Computed values

MS-PBEl predicts that the (010) surface of BaCaHgBi2 (space group Cmc21) (9.3 Å film) has a conduction band minimum below the vacuum level of 1.93 eV.
MS-B86bl gives a neutral Si-on-Sb antisite in Sc5Si2Sb (space group Fmmm) (32-atom cell) a D(E) averaged from about 0.4 eV below to about 0.4 eV above EF of 1.106 states/eV per atom.
HISS predicts that monoclinic Al2Ga2Mn3 (space group C2/m) has a calculated energy band gap of 0.00 eV.
PBEsol+DMFT gives vanadium incorporated on the Ta sublattice in AlB2-type tantalum diboride (1 in 8) a largest screened d-shell local moment in the paramagnetic phase of 0.315 Bohr magnetons and a maximum equal-time d-shell moment of 1.857 Bohr magnetons.
HSE06 gives tetragonal ZnAuPd2 (space group P4/mmm) a D(E) averaged from about 0.4 eV below to about 0.4 eV above EF of 0.201 states/eV per atom.
GFN1-xTB (tight binding) gives Cl incorporated on the As sublattice in cubic boron arsenide (space group F-43m) (1 in 27) a calculated maximum bandgap in the neighbourhood of the Fermi energy of 0.731 eV and a calculated electronic gap between occupied and empty levels of 0.211 eV. When undoped BAs (zincblende, F-43m) is measured, the band gap is 1.82 eV.
HSE06 gives the (010) surface of MgCd2Hg2Te5 (space group Imm2) (6.9 Å film) a conduction band minimum below the vacuum level of 3.74 eV.
HSE06+D3(BJ) gives monoclinic GaAl5Te6 (space group Cm) a ΔEf of -0.39 eV per atom.